When the reaction Si-H + H2O → Si-OH + H2 of one molecule with one Si-H bond in amorphous SiCN:H with a hydrogen content of 39 at.% (simulation cell Si36N22C28H54) (at one 1.49 Å bond picked as typical, with the attacked Si bonded to 1 H and 3 C, and the leaving H to 1 Si, in the product) is calculated with r²SCAN+rVV10 (remark: the glass is a bond-switching model), the Bader charge of the attacked Si is 2.91 e and the Bader charge of the molecule's O is -1.45 e.
When CH4 adsorbed on Ge(100)-(2×1), with one H on each dimer atom (coverage 0.78 per nm², intact) is calculated with ωB97M-V//r²SCAN+rVV10 (remark: not checked against measurements), the adsorption energy (negative if bound) is -0.17 eV.
We ran LAK on Lu4Ru7Ge6 in Im-3m (relaxed using the r2SCAN functional) and found that its mean Fermi velocity is 2.68 ×10⁵ m/s.
When a single O_Al defect in the first atomic layer of CoAl(110) (Al/Co termination) (O moves off-site on relaxation) is calculated with rev-vdW-DF2 (remark: metastable, as the impurity lies lower away from the site), the height of O above the clean surface's top atoms is 0.43 Å, the displacement of O from the lattice site is 1.41 Å, the distance from O to the nearest Al is 1.79 Å, the distance from O to the nearest Co is 1.93 Å, the Bader charge of O is -1.22 e and the largest displacement of a host atom is 0.26 Å.
We ran LAK on r²SCAN geometries on an O atom (bonded to 4 Zn; 3.16 Å from the defect) at interstitial H (charge -1; as H on metal; nearest metals In at 1.8 Å, Zn at 2.3 Å, Zn at 2.7 Å, Zn at 2.9 Å and Zn at 3.0 Å) in amorphous In-Zn-O with In:Zn = 1:1 (remark: such values missed their lab check; a learned potential made the glass; usually not the lowest form at this charge; includes a lasting rearrangement of the glass) and found that its quadrupole coupling C_Q of ¹⁷O is -1.74 MHz.
When an H atom (neighbours Ga at 1.90 Å (which has 5 O); nearest O at 2.36 and 2.55 Å) with the most spin in its sphere at interstitial H (charge 0; as H on metal; nearest metals Ga at 1.9 Å, Zn at 2.6 Å, Ga at 2.7 Å, Ga at 2.8 Å and In at 2.9 Å) in amorphous indium gallium zinc oxide with an atomic ratio of In:Ga:Zn = 2:1:1 is calculated with HSE06 on r²SCAN geometries (remark: a learned potential made the glass; this form is never the stable one in HSE06), the net s spin on the atom (in its PAW sphere) is 0.308 electrons.
When H interstitial in amorphous In-Zn-O (In:Zn = 5:1) (structure 5, 174 atoms per cell, EF = EC, μ = ½E(H2)) is calculated with DD-PBE0 (remark: a learned potential made the glass; not checked against measurements), the formation energy at the most stable site (charge +1) is -1.38 eV and the formation energy at the most stable site (charge -1, counting only the hydride at -1) is 0.61 eV.
We ran harmonic transition-state theory on RPBE//rev-vdW-DF2 on the elementary step N2H4* → NH2NH* + H* on NH-covered Ru(0001) with 9.8 preadsorbed NH per nm² (1.02 nm² surface supercell) (remark: the layer rearranges into a higher form than its reference, and a lower one may exist) and found that its log10 of the backward rate constant in s⁻¹ (300 °C, per site at unit coverages) is 11.3 and its log10 of the reaction probability per collision from the gas (300 °C, if the layer doesn't block it) is -14.5.
We ran HSE06 on O in an interstitial position in GeSi3 in P-4m2 (alloy with ordered site occupancies) (remark: a further charge may be stable; a lower state may be missing; this method missed its lab check) and found that its only stable charge is 0.00 e.
We ran transition-state theory on r²SCAN+rVV10 on the reaction Ru(EtCp)2 → C14H17Ru* + H* (by C-H scission, and then H2O leaves to the gas; Ru(EtCp)2 = bis(ethylcyclopentadienyl)ruthenium) at a full inhibitor layer of (dimethylamino)trimethylsilane (bound by SiMe3(NMe2) + H* → SiC3H9* + C2H7N; 2.8 per nm²) on native copper oxide modeled as Cu2O(100) with 5.6 bridging OH nm⁻² (at a gas pressure of 10 Pa, in a 1.43 nm² simulation cell) (remark: not checked against measurements; a higher saddle may lie on the way; a surface atom is drawn up, over an unknown barrier; an unconfirmed saddle; with estimated vibrations) and found that its log10 of the net rate per site in s⁻¹, ignoring competing reactions (150 °C) is -32.9, its log10 of the net rate per site in s⁻¹, ignoring competing reactions (250 °C) is -26.2 and its log10 of the net rate per site in s⁻¹, ignoring competing reactions (350 °C) is -21.5.
We ran optB88-vdW//rev-vdW-DF2 on SiH3I adsorbed on the Cu(111) surface (remark: the same calculation in rev-vdW-DF2 missed its lab check) and found that its adsorption energy (negative if bound) is -0.52 eV and its formation energy (against SiH4(g), HI(g) and H2(g)) is -1.19 eV.
We ran r²SCAN+rVV10 on one N2 molecule in hydrogenated amorphous carbon (a-C:H) with 36% H (modelled as C96H54) (at one cell's bottleneck, in a ring of 26 C atoms, centred 1.4 Å from the nearest atom of the undisturbed glass, closest contact N to H 1.69 Å) (remark: not checked against measurements; the glass is a bond-switching model; for the intact gas, which may also react with the glass) and found that its barrier to permeation (highest point of the easiest path through the glass, relative to the free gas) is 2.26 eV, its barrier to diffusion (highest point of the easiest path through the glass, relative to the lowest site) is 2.56 eV and its zero-point correction to the barrier to permeation is 0.07 eV.
We ran PBEsol ΔSCF on r²SCAN+rVV10 geometries on a Cl atom (in Cl3Hf; bonded to Hf, and to Zr of the surface; Cl-Hf 2.52 Å, Cl-surface Zr 2.73 Å) of the adsorbed product of the step HfCl4 → HfCl3* + Cl* on pristine (-111) facet of m-ZrO2 (adsorption density 0.75 nm⁻²) (remark: not checked against measurements; the product may have lower forms) and found that its core-level Cl 2p3/2 binding-energy shift (relative to Cl bonded to Hf in gaseous HfCl4) is -2.36 eV.
We ran r2SCAN on interstitial F next to interstitial H in alpha-quartz SiO2 in P3221 (charge 0, C1 symmetry, local vibrational mode: the 3rd highest of 3, mostly of atoms other than the defect's H and F, in a phonon gap) and found that its share of the mode's kinetic energy (on an O 0.97 Å from the defect's H) is 0.38, its share of the mode's kinetic energy (on a nearby Si) is 0.30, its share of the mode's kinetic energy (on a Si 1.60 Å from the defect's F) is 0.11 and its share of the mode's kinetic energy (on the defect's F) is 0.07.
When the gas-phase dissociative electron attachment e⁻ + SbMe2(NHMe) → SbMe(NHMe) + CH3⁻ is calculated with ωB97M-V//ωB97X-D3(BJ) (remark: not checked against measurements), the thermochemical threshold energy at 0 K is 2.40 eV.
When SiH2Cl2(ads) on clean Al(111) (adsorbed without dissociation, 0.91/nm²) is calculated with rev-vdW-DF2 (remark: the same calculation in r2SCAN+rVV10 missed its lab check; partly dissociated, with a bond stretched by over 18%; at best metastable, as a reacted form is lower in r2SCAN+rVV10), the adsorption energy (negative if bound) is -0.89 eV.
When the aqueous Si(OH)3-OPO(OH)2 + H3PO4 reaction (Si–O cleavage, cluster model of phosphosilicate glass) (plus 3 explicit H2O, etchant conc. 1 M, proceeding associatively) is calculated with ωB97M-V/SMD//B3LYP-D4 (remark: this method missed its lab check), the Gibbs energy barrier at 25 °C (largest rise from the reactants or any minimum reached first) is 27.2 kJ/mol, the log10 of the Eyring rate per bond in s⁻¹ (25 °C, 1 mol/L of etchant) is 8.0 and the log10 of the second-order Eyring rate constant per bond in L mol⁻¹ s⁻¹ (25 °C, dilute limit) is 8.4.
We ran HSE06+rVV10 on r²SCAN+rVV10 geometries on one Ta atom on free-standing monolayer 1H-WSe2 with O in place of one Se of the upper face (remark: the same calculation in r2SCAN+rVV10 missed its lab check; a lower state that displaces an atom of the sheet isn't counted) and found that its binding energy (at its deepest site, against the free atom, positive if bound) is 3.91 eV and its energy relative to an adatom on the pristine sheet (at its deepest site) is -2.06 eV.
We ran binary-encounter-Bethe (BEB) theory on Hartree-Fock orbitals with an ωB97M-V threshold on gaseous C2H5Cl (name: chloroethane) (remark: not checked against measurements) and found that its electron-impact ionization rate coefficient (Maxwellian electrons, kT = 2 eV) is 1.6e-16 m³/s, its electron-impact ionization rate coefficient (Maxwellian electrons, kT = 3 eV) is 1.5e-15 m³/s, its electron-impact ionization rate coefficient (Maxwellian electrons, kT = 5 eV) is 1.1e-14 m³/s and its electron-impact ionization rate coefficient (Maxwellian electrons, kT = 10 eV) is 5.9e-14 m³/s.
When a Ga atom (bonded to 4 O; 2.98 Å from the defect) at interstitial H (charge +1; as a hydroxyl; nearest metals Ga at 2.4 Å, Zn at 2.5 Å, Ga at 2.7 Å, Ga at 2.8 Å and Zn at 2.8 Å) in amorphous Ga-Zn-O with Ga:Zn = 2:1 is calculated with LAK on r²SCAN geometries (remark: such values missed their lab check; a learned potential made the glass), the quadrupole coupling C_Q of ⁷¹Ga is 12.9 MHz.
We ran HISS on V_O with added N near the a-Al2O3/a-InGaZnO4 interface (distance from interface 1 into the amorphous Al2O3: 0.6 Å) (remark: one site in one model; shallow levels aren't counted; includes a wider rearrangement of the stack) and found that its stable charge with the Fermi level at the VBM of amorphous InGaZnO4 is 3 e and its stable charge with the Fermi level at the CBM of amorphous InGaZnO4 is -1 e.
We ran HSE06 (partly with r²SCAN force constants) + T-matrix and Boltzmann transport on a Zr-for-Ga substitution in corundum-type Ga2O3 (1×10²⁰ cm⁻³ of defects in the +1 charge state, neglecting phonon-carrier scattering) (remark: the same calculation in r2SCAN missed its lab check on dopants that give free carriers) and found that its mean phonon-defect scattering rate from the mass change alone (1.5 THz) is 0.026 ns⁻¹, its mean phonon-defect scattering rate from the mass change alone (2 THz) is 0.10 ns⁻¹, its mean phonon-defect scattering rate from the mass change alone (3 THz) is 0.95 ns⁻¹, its mean phonon-defect scattering rate from the mass change alone (4 THz) is 6.6 ns⁻¹, its mean phonon-defect scattering rate from the mass change alone (6 THz) is 6.8 ns⁻¹ and its mean phonon-defect scattering rate from the mass change alone (8 THz) is 7.7 ns⁻¹.
We ran r2SCAN on vacancy-mediated migration of Ti in Mo2N in I41/amd (substituting for Mo, as a complex with a vacant Mo site) (remark: not checked against measurements; the host's order may not be its lowest; the perfect host can distort, which makes this less sure; may not be converged with the cell's size) and found that its solute-vacancy binding energy (positive if they attract) is -0.32 eV.
We ran HSE06 on r²SCAN geometries on an H atom (neighbours Ga at 1.67 Å (which has 3 O), In at 1.87 Å (4 O); nearest O at 2.72 and 2.73 Å) at an O vacancy holding two H (charge +2; as one H on metal and a hydroxyl; the missing O was bonded to 2 In and 1 Ga; nearest metals Ga at 1.7 Å, In at 2.1 Å, Zn at 3.2 Å, In at 3.3 Å and Zn at 3.4 Å) in amorphous In-Ga-Zn oxide (In:Ga:Zn = 5:1:6) (remark: such values missed their lab check, which had only other elements; a learned potential made the glass) and found that its quadrupole coupling C_Q of ²H is 0.072 MHz and its field-gradient asymmetry η is 0.34.